Simulation summary

DFT (r2SCAN) gives In2Y (space group I4_1/amd) a nearest-neighbour spacing d(In–In) of 3.12 Å and a minimum yttrium–indium bond distance d_min of 3.16 Å.
r²SCAN+U predicts that HMnO10P3Rb (space group C2/c) has a minimum hydrogen–oxygen bond distance d_min of 1.19 Å, a minimum phosphorus–oxygen bond distance d_min of 1.49 Å, a minimum manganese–oxygen bond distance d_min of 1.92 Å and a minimum rubidium–oxygen bond distance d_min of 2.94 Å.
DFT (r2SCAN) predicts that Au2Cu3Pt2 (space group C2/m) has a minimum platinum–copper bond distance d_min of 2.59 Å and a minimum copper–gold bond distance d_min of 2.65 Å.
DFT (r2SCAN) predicts that Al4Fe3Pt (space group Pmmm) has a minimum iron–aluminum bond distance d_min of 2.56 Å and a minimum platinum–aluminum bond distance d_min of 2.60 Å.
r²SCAN+U gives K2CeTa5O15 (space group P4/mbm) a minimum tantalum–oxygen bond distance d_min of 1.90 Å, a minimum cerium–oxygen bond distance d_min of 2.63 Å and a minimum potassium–oxygen bond distance d_min of 2.82 Å.
DFT (r2SCAN) predicts that W2RhIr5 (space group Amm2) has a nearest-neighbour spacing d(Ir–Ir) of 2.70 Å, a minimum rhodium–iridium bond distance d_min of 2.71 Å, a minimum tungsten–iridium bond distance d_min of 2.71 Å and a minimum tungsten–rhodium bond distance d_min of 2.71 Å.
DFT (r2SCAN) gives Au15Ca2Pd2 (space group R-3m) a nearest-neighbour spacing d(Au–Au) of 2.75 Å, a nearest-neighbour spacing d(Pd–Pd) of 2.77 Å and a minimum calcium–palladium bond distance d_min of 3.20 Å.
DFT (r2SCAN) gives Ac3Li2Tl4 (space group C2/m) a minimum lithium–thallium bond distance d_min of 2.86 Å and a minimum actinium–thallium bond distance d_min of 3.45 Å.
DFT (r2SCAN) predicts that B2CaCeO6 (space group R-3) has a minimum boron–oxygen bond distance d_min of 1.38 Å, a minimum cerium–oxygen bond distance d_min of 2.27 Å and a minimum calcium–oxygen bond distance d_min of 2.37 Å.
r²SCAN+rVV10 predicts that Br8Cd2CsSc (space group C2/m) has a minimum cadmium–bromine bond distance d_min of 2.52 Å, a minimum scandium–bromine bond distance d_min of 2.64 Å and a minimum cesium–bromine bond distance d_min of 3.64 Å.
DFT (r2SCAN) gives Ca3Ga4Zn7 (space group C2/m) a minimum zinc–gallium bond distance d_min of 2.54 Å, a nearest-neighbour spacing d(Zn–Zn) of 2.60 Å, a minimum calcium–gallium bond distance d_min of 3.03 Å and a minimum calcium–zinc bond distance d_min of 3.05 Å.
DFT (r2SCAN) predicts that Au5CuMn (space group P4/mmm) has a minimum copper–gold bond distance d_min of 2.58 Å, a nearest-neighbour spacing d(Au–Au) of 2.86 Å and a minimum manganese–gold bond distance d_min of 2.86 Å.
DFT (r2SCAN) gives F8KRb2Th (space group I-4m2) a minimum thorium–fluorine bond distance d_min of 2.33 Å, a minimum potassium–fluorine bond distance d_min of 2.76 Å and a minimum rubidium–fluorine bond distance d_min of 2.82 Å.
DFT (r2SCAN) predicts that Pu5Si3 (space group I4/mcm) has a nearest-neighbour spacing d(Pu–Pu) of 2.78 Å, a nearest-neighbour spacing d(Si–Si) of 2.78 Å and a minimum plutonium–silicon bond distance d_min of 2.95 Å.
DFT (r2SCAN) gives AgLaO4Ti (space group P4/nmm) a minimum titanium–oxygen bond distance d_min of 1.77 Å, a minimum silver–oxygen bond distance d_min of 2.32 Å and a minimum lanthanum–oxygen bond distance d_min of 2.39 Å.
r²SCAN+rVV10 gives P2Sr3 (space group Ia-3) a minimum strontium–phosphorus bond distance d_min of 3.03 Å.